We ran ωB97M-V//ωB97X-D3(BJ) (ωB97X-V for some structures) on the gas-phase silylation WOF4 + SiHCl3 → WO(SiCl3)F3 + HF and found that its Eckart tunneling factor at the highest transition state (100 °C) is 2.6, its Eckart tunneling factor at the highest transition state (200 °C) is 1.8, its Eckart tunneling factor at the highest transition state (300 °C) is 1.5 and its Eckart tunneling factor at the highest transition state (400 °C) is 1.3.
We ran ωB97M-V//ωB97X-D3(BJ) on the gas-phase oxidative addition Ir(Me-amd)(CO)2 + SiH2Cl2 → IrH(Me-amd)(SiHCl2)(CO)2 (Me-amd: N,N'-dimethylacetamidinate) and found that its Eckart tunneling factor at the highest transition state (100 °C) is 1, its Eckart tunneling factor at the highest transition state (200 °C) is 1, its Eckart tunneling factor at the highest transition state (300 °C) is 1 and its Eckart tunneling factor at the highest transition state (400 °C) is 1.
When the reaction of GeH4 with SiH2Cl2 to form GeH3SiHCl2 and H2 in the gas phase is calculated with ωB97M-V//ωB97X-D3(BJ), the Eckart tunneling factor at the highest transition state (100 °C) is 4, the Eckart tunneling factor at the highest transition state (200 °C) is 2.2, the Eckart tunneling factor at the highest transition state (300 °C) is 1.6 and the Eckart tunneling factor at the highest transition state (400 °C) is 1.4.
When the reaction of RhCl(PF3)2 with SiHCl3 to form Rh(SiCl3)(PF3)2 and HCl in the gas phase is calculated with ωB97M-V//ωB97X-D3(BJ), the Eckart tunneling factor at the highest transition state (100 °C) is 1, the Eckart tunneling factor at the highest transition state (200 °C) is 1, the Eckart tunneling factor at the highest transition state (300 °C) is 1 and the Eckart tunneling factor at the highest transition state (400 °C) is 1.
When the ligand exchange Nb(N(CH3)2)5 + BH3 → NbH(N(CH3)2)4 + BH2N(CH3)2 in the gas phase is calculated with ωB97M-V//ωB97X-D3(BJ), the Eckart tunneling factor at the highest transition state (100 °C) is 1, the Eckart tunneling factor at the highest transition state (200 °C) is 1, the Eckart tunneling factor at the highest transition state (300 °C) is 1 and the Eckart tunneling factor at the highest transition state (400 °C) is 1.
When the gas-phase abstraction Cu(iPr-amd) + NH2 → Cu(CH3CH(CH2)NC(CH3)NCH(CH3)CH3) + NH3 (iPr-amd: N,N'-diisopropylacetamidinate) is calculated with ωB97M-V//ωB97X-D3(BJ), the Eckart tunneling factor at the highest transition state (100 °C) is 1, the Eckart tunneling factor at the highest transition state (200 °C) is 1, the Eckart tunneling factor at the highest transition state (300 °C) is 1 and the Eckart tunneling factor at the highest transition state (400 °C) is 1.
When the gas-phase oxidative addition Ir(hfac)(CO) + CH4 → IrH(hfac)(CH3)(CO) (hfac: hexafluoroacetylacetonate) is calculated with ωB97M-V//ωB97X-D3(BJ), the Eckart tunneling factor at the highest transition state (100 °C) is 1, the Eckart tunneling factor at the highest transition state (200 °C) is 1, the Eckart tunneling factor at the highest transition state (300 °C) is 1 and the Eckart tunneling factor at the highest transition state (400 °C) is 1.
When the gas-phase formation of Ti(OH)4 and HCl from Ti(OH)3Cl and H2O by protonolysis is calculated with ωB97M-V//ωB97X-D3(BJ), the Eckart tunneling factor at the highest transition state (100 °C) is 1, the Eckart tunneling factor at the highest transition state (200 °C) is 1, the Eckart tunneling factor at the highest transition state (300 °C) is 1 and the Eckart tunneling factor at the highest transition state (400 °C) is 1.
When the gas-phase oxygen transfer MoCp(CO)(NO) + N2O → MoOCp(CO)(NO) + N2 is calculated with ωB97M-V//ωB97X-D3(BJ) (ωB97X-V for some structures), the Eckart tunneling factor at the highest transition state (100 °C) is 1, the Eckart tunneling factor at the highest transition state (200 °C) is 1, the Eckart tunneling factor at the highest transition state (300 °C) is 1 and the Eckart tunneling factor at the highest transition state (400 °C) is 1.
We ran ωB97M-V//ωB97X-D3(BJ) on the exchange reaction SiCl(CH3)3(g) + GeH4(g) → SiH(CH3)3(g) + GeH3Cl(g) and found that its Eckart tunneling factor at the highest transition state (100 °C) is 1, its Eckart tunneling factor at the highest transition state (200 °C) is 1, its Eckart tunneling factor at the highest transition state (300 °C) is 1 and its Eckart tunneling factor at the highest transition state (400 °C) is 1.
When the gas-phase ligand exchange W(CH3)6 + BH3 → WH(CH3)5 + BH2CH3 is calculated with ωB97M-V//ωB97X-D3(BJ) (ωB97X-V for some structures), the Eckart tunneling factor at the highest transition state (100 °C) is 1, the Eckart tunneling factor at the highest transition state (200 °C) is 1, the Eckart tunneling factor at the highest transition state (300 °C) is 1 and the Eckart tunneling factor at the highest transition state (400 °C) is 1.
We ran ωB97M-V//ωB97X-D3(BJ) on the gas-phase formation of SiHI2CH3 and CH4 from SiHI(CH3)2 and HI by protonolysis and found that its Eckart tunneling factor at the highest transition state (100 °C) is 1, its Eckart tunneling factor at the highest transition state (200 °C) is 1, its Eckart tunneling factor at the highest transition state (300 °C) is 1 and its Eckart tunneling factor at the highest transition state (400 °C) is 1.
When the oxidative addition Rh(CH2CHCH2)(CO)2(g) + SiH4(g) → RhH(CH2CHCH2)(SiH3)(CO)2(g) is calculated with ωB97M-V//ωB97X-D3(BJ), the Eckart tunneling factor at the highest transition state (100 °C) is 1, the Eckart tunneling factor at the highest transition state (200 °C) is 1, the Eckart tunneling factor at the highest transition state (300 °C) is 1 and the Eckart tunneling factor at the highest transition state (400 °C) is 1.
When the gas-phase formation of Mo(OH)3Cl2 and HCl from Mo(OH)2Cl3 and H2O by protonolysis is calculated with ωB97M-V//ωB97X-D3(BJ), the Eckart tunneling factor at the highest transition state (100 °C) is 1.1, the Eckart tunneling factor at the highest transition state (200 °C) is 1.1, the Eckart tunneling factor at the highest transition state (300 °C) is 1.1 and the Eckart tunneling factor at the highest transition state (400 °C) is 1.
When the gas-phase formation of Ru(NH2)2F3 and HF from Ru(NH2)F4 and NH3 by protonolysis is calculated with ωB97M-V//ωB97X-D3(BJ), the Eckart tunneling factor at the highest transition state (100 °C) is 1, the Eckart tunneling factor at the highest transition state (200 °C) is 1, the Eckart tunneling factor at the highest transition state (300 °C) is 1 and the Eckart tunneling factor at the highest transition state (400 °C) is 1.
We ran ωB97M-V//ωB97X-D3(BJ) on the reaction of WO2Cl2 with SiH2Cl2 to form WO2(SiHCl2)Cl and HCl in the gas phase and found that its Eckart tunneling factor at the highest transition state (100 °C) is 1.2, its Eckart tunneling factor at the highest transition state (200 °C) is 1.1, its Eckart tunneling factor at the highest transition state (300 °C) is 1.1 and its Eckart tunneling factor at the highest transition state (400 °C) is 1.1.
When the exchange reaction SiH2I2(g) + SiCl4(g) → SiHClI2(g) + SiHCl3(g) is calculated with ωB97M-V//ωB97X-D3(BJ), the Eckart tunneling factor at the highest transition state (100 °C) is 1, the Eckart tunneling factor at the highest transition state (200 °C) is 1, the Eckart tunneling factor at the highest transition state (300 °C) is 1 and the Eckart tunneling factor at the highest transition state (400 °C) is 1.
When the gas-phase formation of ZrF2I2 and HF from ZrF3I and HI by protonolysis is calculated with ωB97M-V//ωB97X-D3(BJ), the Eckart tunneling factor at the highest transition state (100 °C) is 1, the Eckart tunneling factor at the highest transition state (200 °C) is 1, the Eckart tunneling factor at the highest transition state (300 °C) is 1 and the Eckart tunneling factor at the highest transition state (400 °C) is 1.
We ran ωB97M-V//ωB97X-D3(BJ) on the gas-phase silylation MoO2(acac)2 + SiHCl3 → MoO2(SiCl3)(acac) + Hacac (Hacac: acetylacetone (enol), acac: acetylacetonate) and found that its Eckart tunneling factor at the highest transition state (100 °C) is 6.1, its Eckart tunneling factor at the highest transition state (200 °C) is 2.7, its Eckart tunneling factor at the highest transition state (300 °C) is 1.9 and its Eckart tunneling factor at the highest transition state (400 °C) is 1.6.
When the gas-phase ligand exchange Ti(N(CH3)2)3Cp + SiH2Cl2 → Ti(N(CH3)2)2CpCl + SiH2ClN(CH3)2 is calculated with ωB97M-V//ωB97X-D3(BJ), the Eckart tunneling factor at the highest transition state (100 °C) is 1, the Eckart tunneling factor at the highest transition state (200 °C) is 1, the Eckart tunneling factor at the highest transition state (300 °C) is 1 and the Eckart tunneling factor at the highest transition state (400 °C) is 1.
We ran ωB97M-V//ωB97X-D3(BJ) on the gas-phase abstraction Ti(CH3)2Cp2 + CH3 → Ti(CH2)(CH3)Cp2 + CH4 and found that its Eckart tunneling factor at the highest transition state (100 °C) is 7.8, its Eckart tunneling factor at the highest transition state (200 °C) is 3.3, its Eckart tunneling factor at the highest transition state (300 °C) is 2.2 and its Eckart tunneling factor at the highest transition state (400 °C) is 1.8.
We ran ωB97M-V//ωB97X-D3(BJ) on the gas-phase formation of Ti(CH3O)3I and HI from Ti(CH3O)2I2 and CH3OH by protonolysis and found that its Eckart tunneling factor at the highest transition state (100 °C) is 1, its Eckart tunneling factor at the highest transition state (200 °C) is 1, its Eckart tunneling factor at the highest transition state (300 °C) is 1 and its Eckart tunneling factor at the highest transition state (400 °C) is 1.
We ran ωB97M-V//ωB97X-D3(BJ) on SiH3N(CH3)2 + SiHCl → CH3N(CH3)SiH2SiH2Cl (insertion, gas phase) and found that its Eckart tunneling factor at the highest transition state (100 °C) is 1, its Eckart tunneling factor at the highest transition state (200 °C) is 1, its Eckart tunneling factor at the highest transition state (300 °C) is 1 and its Eckart tunneling factor at the highest transition state (400 °C) is 1.
We ran ωB97M-V//ωB97X-D3(BJ) on the gas-phase formation of Sn(NH2)2Cl2 and HCl from Sn(NH2)Cl3 and NH3 by protonolysis and found that its Eckart tunneling factor at the highest transition state (100 °C) is 1, its Eckart tunneling factor at the highest transition state (200 °C) is 1, its Eckart tunneling factor at the highest transition state (300 °C) is 1 and its Eckart tunneling factor at the highest transition state (400 °C) is 1.
When the gas-phase OA reaction Rh(hfac)(CO) + CH4 ⟶ RhH(hfac)(CH3)(CO) (hfac: hexafluoroacetylacetonate) is calculated with ωB97M-V//ωB97X-D3(BJ), the Eckart tunneling factor at the highest transition state (100 °C) is 1, the Eckart tunneling factor at the highest transition state (200 °C) is 1, the Eckart tunneling factor at the highest transition state (300 °C) is 1 and the Eckart tunneling factor at the highest transition state (400 °C) is 1.
When the gas-phase reaction Hf(N(CH3)2)3Cp + SiH(NH2)3 → HfH(N(CH3)2)3 + Si(NH2)3(cyclo[CHCHCHCHCH]) (second reactant: a molecular model of a hydride on nitride; surface modeled: silicon nitride) is calculated with ωB97M-V//ωB97X-D3(BJ) (remark: another of the model's groups binds in the highest saddle, which may lie too low), the Eckart tunneling factor at the highest transition state (100 °C) is 1, the Eckart tunneling factor at the highest transition state (200 °C) is 1, the Eckart tunneling factor at the highest transition state (300 °C) is 1 and the Eckart tunneling factor at the highest transition state (400 °C) is 1.
We ran ωB97M-V//ωB97X-D3(BJ) on the gas-phase ligand exchange Mo(CH2CHCH2)Cp(CO)2 + AlH(CH3)2 → MoHCp(CO)2 + Al(CH2CHCH2)(CH3)2 and found that its Eckart tunneling factor at the highest transition state (100 °C) is 1, its Eckart tunneling factor at the highest transition state (200 °C) is 1, its Eckart tunneling factor at the highest transition state (300 °C) is 1 and its Eckart tunneling factor at the highest transition state (400 °C) is 1.
When VCl4 + SiF2 → V(SiClF2)Cl3 (insertion, gas phase) is calculated with ωB97M-V//ωB97X-D3(BJ), the Eckart tunneling factor at the highest transition state (100 °C) is 1, the Eckart tunneling factor at the highest transition state (200 °C) is 1, the Eckart tunneling factor at the highest transition state (300 °C) is 1 and the Eckart tunneling factor at the highest transition state (400 °C) is 1.
We ran ωB97M-V//ωB97X-D3(BJ) on the gas-phase ligand exchange PtH2(CH3)Cp + BH3 → PtH3Cp + BH2CH3 and found that its Eckart tunneling factor at the highest transition state (100 °C) is 1.1, its Eckart tunneling factor at the highest transition state (200 °C) is 1, its Eckart tunneling factor at the highest transition state (300 °C) is 1 and its Eckart tunneling factor at the highest transition state (400 °C) is 1.
When SiBr4 + SiF2 → SiBr3SiBrF2 (insertion, gas phase) is calculated with ωB97M-V//ωB97X-D3(BJ), the Eckart tunneling factor at the highest transition state (100 °C) is 1, the Eckart tunneling factor at the highest transition state (200 °C) is 1, the Eckart tunneling factor at the highest transition state (300 °C) is 1 and the Eckart tunneling factor at the highest transition state (400 °C) is 1.
We ran ωB97M-V//ωB97X-D3(BJ) on the gas-phase protolysis Ti(NH2)2CpCl + NH3 → Ti(NH2)3Cp + HCl and found that its Eckart tunneling factor at the highest transition state (100 °C) is 1, its Eckart tunneling factor at the highest transition state (200 °C) is 1, its Eckart tunneling factor at the highest transition state (300 °C) is 1 and its Eckart tunneling factor at the highest transition state (400 °C) is 1.
When the reaction of SiBr4 with SiH2Cl2 to form SiHCl2SiBr3 and HBr in the gas phase is calculated with ωB97M-V//ωB97X-D3(BJ), the Eckart tunneling factor at the highest transition state (100 °C) is 1.9, the Eckart tunneling factor at the highest transition state (200 °C) is 1.5, the Eckart tunneling factor at the highest transition state (300 °C) is 1.3 and the Eckart tunneling factor at the highest transition state (400 °C) is 1.2.